DFT results

compound	symmetry	system	method	remark	result
bare (111) face of Pt	-	one impact of a neutral 14.3 eV Xe atom, incidence angle 45° from the surface normal, impact parameters 1.37 and 0.74 Å to two top-layer Pt atoms, slab at 0 K, depth measured from the topmost host atom, positive inward	r2SCAN molecular dynamics	one trajectory, not a mean	kinetic energy carried by the projectile 1.3 fs into the trajectory 14.36 eV; kinetic energy carried by the projectile 16.5 fs into the trajectory 14.39 eV; kinetic energy carried by the projectile 30.6 fs into the trajectory 14.41 eV; kinetic energy carried by the projectile 44.8 fs into the trajectory 14.31 eV; kinetic energy carried by the projectile 59 fs into the trajectory 13.92 eV; kinetic energy carried by the projectile 73.7 fs into the trajectory 11.43 eV
gas-phase reaction ScCp2(SMe) → ScCp2 + SMe	-	-	a collision-limit estimate on r2SCAN-D4//PBE0-D3(BJ)	not checked against measurements	upper bound on log10(k∞/s⁻¹) at 200 °C -18.6; upper bound on log10(k∞/s⁻¹) at 300 °C -12.0; upper bound on log10(k∞/s⁻¹) at 400 °C -7.4
amorphous Ga2O3	-	O atom (bonded to 3 Ga; 3.95 Å from the defect) at interstitial H (charge -1; as H on metal; nearest metals Ga at 1.5 Å, Ga at 2.9 Å, Ga at 2.9 Å, Ga at 3.0 Å and Ga at 3.0 Å)	DFT (r2SCAN)	not checked against measurements; a learned potential made the glass; usually not the lowest form at this charge; includes a lasting rearrangement of the glass; without the cell's charged background, about 0.2 eV higher per unit of positive charge; with the core hole its sign may differ	initial-state chemical shift of the O 1s binding energy from its mean in the defect-free film 0.44 eV; O 1s BE shift (initial state only, same atom, defective minus pristine) 0.06 eV
wurtzite AlN with Mg on 8.33% of the cation sites and Si on 8.33% of the cation sites	-	(0001) film at -1% biaxial strain, one quasi-random Al40Mg4Si4N48 cell	DFT (LDA)	not checked against measurements	c-axis longitudinal speed of sound under open-circuit conditions 10.97 km s⁻¹
SiH3N(CH3)2 adsorbed on Si-terminated IrSi(011) (axes b < a < c) precovered with 3.8 PF3 per nm²	-	supercell area of 1.57 nm²	rev-vdW-DF2	this method missed its lab check on clean surfaces; a pose with a barely broken bond is lower; an adsorbed state may be short-lived; it may split as it lands	ΔΔE_ads vs. clean surface (positive = weaker binding) 0.76 eV
gaseous BMe2(StBu)	-	name: (tert-butanethiolato)dimethylborane	ωB97M-V//ωB97X-D3(BJ)	-	change in cation energy upon geometry optimization from the neutral structure -0.53 eV
2×1-reconstructed Si(100) with both atoms of each dimer terminated by one H apiece	-	(2,4-dimethylpentadienyl)(ethylcyclopentadienyl)ruthenium adsorbed, surface cell area 1.18 nm²	optB88-vdW//r2SCAN+rVV10	not checked against measurements; crowded by its periodic images	molecular adsorption energy (negative if bound) -0.86 eV
zinc-blende Si0.5Ge0.5	F-43m	V_Si-B_Si associate, ordered alloy, lowest-energy configuration for each charge state	hybrid DFT (HSE06)	the spin is unsure; not checked against measurements	minimum principal component of the elastic dipole tensor, charge state -1, Fermi level at the valence band maximum (positive for expansion) -14.7 eV; second-largest principal value of the elastic dipole tensor P_ij at q = -1 with the Fermi level at the valence band edge (positive sign for expansion) -13.2 eV; maximum eigenvalue of the elastic dipole tensor P_ij for q = -1 and E_F = E_VBM (positive = expansive) -12.5 eV
reaction N2H4* → 2 NH2* on Ir(111) precovered with 1.9 (MeCp) per nm²	-	supercell area of 1.61 nm²	rev-vdW-DF2	this method missed its lab check on clean surfaces' barriers; any barrier to entering the layer is left out	energy of the activated complex relative to the reactant in the gas phase -0.94 eV
Al3Zr	I4/mmm	Co_Zr defect, Al3Zr-type structure	RPBE	it's magnetic in only some functionals	on-site magnetic moment of the Co point defect, component along the net moment of the supercell 0.00 μB
CH3NCH2/Al3Sc(111) with mixed Al/Sc termination	-	-	rev-vdW-DF2	-	adsorption zero-point energy difference, adsorbed minus free state 0.02 eV; net atoms-in-molecules (AIM) charge of the adsorbate -1.47 e; ΔWF on adsorption, 1.16 nm² per adsorbate -0.40 eV; largest harmonic frequency of the adsorbed species 2969 cm^-1
amorphous Ga-Zn oxide (Ga:Zn = 1:1)	-	Ga atom (neighbours O at 1.77, 1.87, 1.89 and 1.93 Å; nearest metal Ga at 2.79 Å; 2.26 Å from the defect) at an O vacancy (charge +1; the missing O was bonded to 2 Ga and 1 Zn; nearest metals Zn at 1.9 Å, Ga at 2.1 Å, Ga at 2.3 Å, Ga at 3.2 Å and Zn at 3.2 Å)	DFT (r2SCAN)	not checked against measurements; a learned potential made the glass; it may ionize in a larger cell; this method's Ga and In couplings were 30 to 70% too small in two measured radicals; the isotropic part lacks core polarization; this form is never the stable one in HSE06	⁶⁹Ga isotropic hyperfine coupling constant 93.0 MHz; principal hyperfine parameter A_ii(⁶⁹Ga), smallest by absolute value 89.0 MHz; principal ⁶⁹Ga HFCC (middle in magnitude) 89.0 MHz; largest-magnitude principal component of the gallium-69 hyperfine interaction 100 MHz